Relaxed structures from a DFT study of SiH2Cl adsorbed on Si-terminated tetragonal MoSi2(112) precovered with 2.4 (CH3)3CN per nm²

They can include metastable forms and reference structures, such as a clean host or a free molecule. Learned potentials proposed many of the starting structures, and made any amorphous part.

A slab (C16ClH38Mo32N4Si81), relaxed in rev-vdW-DF2 with the first 64 atoms held:
172
Lattice="12.8556 0 0 -0.0108 12.8556 0 0 0 25" pbc="T T F"
Si 0.033 0.033 6
Si 6.461 0.033 6
Si 3.244 3.247 6
Si 9.672 3.247 6
Si 0.028 6.461 6
Si 6.456 6.461 6
Si 3.239 9.675 6
Si 9.667 9.675 6
Si 4.03 0.817 6.673
Si 10.458 0.817 6.673
Si 0.814 4.031 6.673
Si 7.242 4.031 6.673
Si 4.025 7.245 6.673
Si 10.453 7.245 6.673
Si 0.808 10.459 6.673
Si 7.236 10.459 6.673
Mo 1.63 1.631 7.321
Mo 8.058 1.631 7.321
Mo 4.841 4.845 7.321
Mo 11.269 4.845 7.321
Mo 1.624 8.059 7.321
Mo 8.052 8.059 7.321
Mo 4.836 11.273 7.321
Mo 11.263 11.273 7.321
Si 5.657 2.445 7.968
Si 12.085 2.445 7.968
Si 2.44 5.659 7.968
Si 8.868 5.659 7.968
Si 5.652 8.873 7.968
Si 12.079 8.873 7.968
Si 2.435 12.087 7.968
Si 8.863 12.087 7.968
Si 0.015 0.015 8.641
Si 6.443 0.015 8.641
Si 3.226 3.229 8.641
Si 9.654 3.229 8.641
Si 0.01 6.443 8.641
Si 6.438 6.443 8.641
Si 3.221 9.657 8.641
Si 9.649 9.657 8.641
Mo 4.042 0.829 9.289
Mo 10.47 0.829 9.289
Mo 0.826 4.043 9.289
Mo 7.253 4.043 9.289
Mo 4.037 7.257 9.289
Mo 10.465 7.257 9.289
Mo 0.82 10.471 9.289
Mo 7.248 10.471 9.289
Si 1.642 1.643 9.937
Si 8.069 1.643 9.937
Si 4.853 4.857 9.937
Si 11.281 4.857 9.937
Si 1.636 8.071 9.937
Si 8.064 8.071 9.937
Si 4.847 11.285 9.937
Si 11.275 11.285 9.937
Si 5.639 2.427 10.609
Si 12.066 2.427 10.609
Si 2.422 5.641 10.609
Si 8.85 5.641 10.609
Si 5.633 8.855 10.609
Si 12.061 8.855 10.609
Si 2.417 12.069 10.609
Si 8.845 12.069 10.609
Mo 0.021 0.018 11.292
Mo 6.451 0.018 11.284
Mo 3.234 3.229 11.277
Mo 9.661 3.234 11.288
Mo 0.015 6.443 11.312
Mo 6.446 6.445 11.291
Mo 3.225 9.661 11.288
Mo 9.649 9.663 11.283
Si 4.021 7.233 11.842
Si 4.026 0.798 11.852
Si 10.453 0.8 11.854
Si 0.81 4.043 11.87
Si 7.242 4.043 11.873
Si 10.451 7.242 11.885
Si 0.804 10.465 11.884
Si 7.235 10.469 11.889
Si 1.629 1.587 12.625
Si 8.058 1.595 12.629
Si 1.619 8.018 12.64
Si 8.059 8.023 12.646
Si 4.809 4.833 12.674
Si 11.233 4.845 12.7
Si 4.792 11.263 12.693
Si 11.224 11.266 12.706
Mo 5.635 2.42 13.151
Mo 12.064 2.423 13.16
Mo 2.434 5.611 13.184
Mo 8.84 5.638 13.211
Mo 5.634 8.858 13.162
Mo 12.064 8.858 13.159
Mo 2.401 12.05 13.193
Mo 8.827 12.062 13.201
Si 6.251 0.069 13.833
Si 6.285 6.514 13.841
Si 12.687 0.08 13.859
Si 3.265 3.217 13.872
Si 9.696 3.247 13.898
Si 12.701 6.508 13.914
Si 9.693 9.633 13.878
Si 3.235 9.652 13.9
Si 0.941 3.764 14.336
Si 7.352 3.777 14.337
Si 3.943 7.281 14.321
Si 3.945 0.841 14.36
Si 10.359 0.861 14.358
Si 0.897 10.226 14.376
Si 7.358 10.219 14.395
Si 10.424 7.19 14.546
N 0.956 5.486 14.936
N 7.282 5.498 14.937
N 7.28 11.974 14.944
N 0.873 11.968 14.952
H 8.447 1.28 16.222
H 8.167 7.714 16.159
H 1.008 7.826 16.164
H 2.255 1.157 16.28
H 0.503 1.513 16.296
H 6.677 1.521 16.274
H 3.194 4.871 16.39
C 1.159 5.659 16.434
C 7.315 5.728 16.437
C 0.972 12.247 16.446
C 7.299 12.29 16.435
H 6.418 7.713 16.465
H 9.458 5.324 16.578
H 5.146 5.652 16.58
H 2.639 7.25 16.566
Si 10.771 8.267 16.65
H 9.999 9.537 16.616
H 3.034 11.549 16.553
H 9.392 11.735 16.634
H 5.123 12.42 16.579
C 1.287 0.863 16.716
C 7.509 0.929 16.682
H 11.854 5.861 16.721
C 7.367 7.226 16.737
H 12.202 8.658 16.741
H 11.678 12.548 16.684
H 5.934 4.072 16.839
C 1.567 7.095 16.765
H 5.771 10.776 16.833
H 1.968 3.66 16.856
H 8.424 3.901 16.861
H 12.462 4.206 16.905
C 2.257 4.72 16.943
H 12.199 10.852 16.869
C 8.514 4.988 17.031
C 6.019 5.154 17.028
H 1.827 10.297 16.955
H 8.243 10.425 17.029
C 2.07 11.37 17.05
C 5.952 11.846 17.023
C 12.693 5.265 17.107
C 8.423 11.509 17.102
C 12.474 11.895 17.078
H 1.332 1.034 17.803
H 7.567 1.115 17.766
H 1.383 7.307 17.83
H 7.556 7.393 17.806
H 2.441 4.932 18.009
H 8.566 5.164 18.114
H 5.994 5.324 18.115
H 2.176 11.595 18.122
H 5.941 12.015 18.111
H 12.746 5.416 18.195
H 8.478 11.766 18.171
H 12.52 12.031 18.17
Cl 10.368 7.523 18.601

A slab (C16ClH38Mo32N4Si81), relaxed in rev-vdW-DF2 with the first 64 atoms held:
172
Lattice="12.8556 0 0 -0.0108 12.8556 0 0 0 25" pbc="T T F"
Si 0.033 0.033 6
Si 6.461 0.033 6
Si 3.244 3.247 6
Si 9.672 3.247 6
Si 0.028 6.461 6
Si 6.456 6.461 6
Si 3.239 9.675 6
Si 9.667 9.675 6
Si 4.03 0.817 6.673
Si 10.458 0.817 6.673
Si 0.814 4.031 6.673
Si 7.242 4.031 6.673
Si 4.025 7.245 6.673
Si 10.453 7.245 6.673
Si 0.808 10.459 6.673
Si 7.236 10.459 6.673
Mo 1.63 1.631 7.321
Mo 8.058 1.631 7.321
Mo 4.841 4.845 7.321
Mo 11.269 4.845 7.321
Mo 1.624 8.059 7.321
Mo 8.052 8.059 7.321
Mo 4.836 11.273 7.321
Mo 11.263 11.273 7.321
Si 5.657 2.445 7.968
Si 12.085 2.445 7.968
Si 2.44 5.659 7.968
Si 8.868 5.659 7.968
Si 5.652 8.873 7.968
Si 12.079 8.873 7.968
Si 2.435 12.087 7.968
Si 8.863 12.087 7.968
Si 0.015 0.015 8.641
Si 6.443 0.015 8.641
Si 3.226 3.229 8.641
Si 9.654 3.229 8.641
Si 0.01 6.443 8.641
Si 6.438 6.443 8.641
Si 3.221 9.657 8.641
Si 9.649 9.657 8.641
Mo 4.042 0.829 9.289
Mo 10.47 0.829 9.289
Mo 0.826 4.043 9.289
Mo 7.253 4.043 9.289
Mo 4.037 7.257 9.289
Mo 10.465 7.257 9.289
Mo 0.82 10.471 9.289
Mo 7.248 10.471 9.289
Si 1.642 1.643 9.937
Si 8.069 1.643 9.937
Si 4.853 4.857 9.937
Si 11.281 4.857 9.937
Si 1.636 8.071 9.937
Si 8.064 8.071 9.937
Si 4.847 11.285 9.937
Si 11.275 11.285 9.937
Si 5.639 2.427 10.609
Si 12.066 2.427 10.609
Si 2.422 5.641 10.609
Si 8.85 5.641 10.609
Si 5.633 8.855 10.609
Si 12.061 8.855 10.609
Si 2.417 12.069 10.609
Si 8.845 12.069 10.609
Mo 0.019 0.012 11.261
Mo 6.454 0.005 11.304
Mo 3.223 3.241 11.307
Mo 9.667 3.231 11.259
Mo 0.02 6.444 11.29
Mo 6.434 6.463 11.288
Mo 3.226 9.646 11.282
Mo 9.647 9.666 11.334
Si 10.444 0.812 11.806
Si 4.033 0.808 11.87
Si 0.832 4.021 11.867
Si 7.242 4.033 11.865
Si 4.004 7.256 11.873
Si 10.451 7.266 11.881
Si 0.798 10.438 11.876
Si 7.224 10.474 11.915
Si 11.232 4.807 12.575
Si 1.611 1.596 12.664
Si 8.069 1.637 12.714
Si 4.843 4.82 12.668
Si 1.597 8.031 12.685
Si 8.013 8.036 12.66
Si 11.263 11.249 12.693
Si 4.817 11.269 12.693
Mo 5.658 2.45 13.129
Mo 8.843 5.631 13.139
Mo 2.389 12.038 13.106
Mo 12.05 2.406 13.169
Mo 2.405 5.638 13.204
Mo 12.07 8.818 13.191
Mo 5.611 8.877 13.201
Mo 8.863 12.075 13.222
Si 3.027 9.711 13.833
Si 6.274 0.154 13.885
Si 3.338 3.024 13.875
Si 9.68 3.267 13.853
Si 0.041 6.444 13.902
Si 6.512 6.435 13.897
Si 9.539 9.722 13.939
Si 0.071 12.852 13.855
Si 10.599 0.674 14.237
Si 0.59 4.096 14.312
Si 4.187 7.02 14.324
Si 10.554 6.957 14.332
Si 3.956 0.698 14.38
Si 0.726 10.513 14.436
Si 7.341 3.879 14.484
Si 7.286 10.32 14.461
N 2.301 4.039 14.941
N 4.084 8.742 14.933
N 10.585 8.667 14.965
N 7.314 12.092 15.025
H 8.646 1.48 15.991
H 5.019 10.983 15.991
H 10.306 10.969 16.265
H 6.182 1.483 16.39
H 4.621 3.677 16.379
C 2.478 4.05 16.45
H 4.182 5.402 16.41
H -0.002 8.275 16.439
C 4.175 9.039 16.416
H 3.283 11.024 16.363
H 6.324 8.657 16.484
C 10.75 8.838 16.465
H 12.021 10.603 16.507
C 7.46 12.571 16.492
H 9.626 0.092 16.566
H 2.855 1.893 16.622
H 1.565 6.03 16.563
H 2.015 8.927 16.64
C 4.238 10.545 16.626
C 8.676 0.631 16.691
H 1.131 2.343 16.686
H 8.568 8.754 16.666
Si 7.679 4.31 16.795
C 3.917 4.409 16.807
H 11.75 6.926 16.844
C 11.001 10.308 16.802
H 5.285 12.845 16.778
C 6.239 0.527 16.931
H 5.33 7.251 16.913
C 2.144 2.649 16.991
H 0.455 4.697 16.96
H 9.391 7.214 16.982
H 2.87 7.404 17.021
C 11.93 8.006 16.971
C 5.405 8.347 17.004
C 1.496 5.053 17.059
C 9.463 8.304 17.118
C 2.917 8.497 17.1
H 8.479 10.76 17.131
H 7.227 5.688 17.175
Cl 9.736 4.268 17.274
H 6.723 10.724 17.409
C 7.612 11.363 17.415
H 8.66 1.04 17.714
H 4.457 10.775 17.68
H 7.062 3.368 17.783
H 4.049 4.421 17.901
H 10.891 10.477 17.884
H 6.332 0.754 18.004
H 12.073 8.196 18.047
H 2.19 2.657 18.091
H 1.702 5.182 18.133
H 5.498 8.588 18.074
H 9.46 8.516 18.199
H 2.924 8.764 18.169
H 7.773 11.712 18.447
